First-principles data

Within r²SCAN, Sc4Mg5Zr [P4/mmm] is found to have a Sc 3d electron count per atom (filled states) of 2.1, a normalized first moment of the occupied Sc 3d projected density of states about E_F of -0.91 eV, a Zr 4d electron count per atom (filled states) of 3.6 and a normalized first moment of the occupied Zr 4d projected density of states about E_F of -1.14 eV.
ordered Ba3BiI0.5Br1.5 [C2/m] was studied in r2SCAN+rVV10, where its I 5p electron count per atom (filled states) equals 5.7, its normalized first moment of the occupied I 5p projected density of states about E_F equals -5.63 eV, its Br 4p electron count per atom (filled states) equals 5.8 and its normalized first moment of the occupied Br 4p projected density of states about E_F equals -6.08 eV.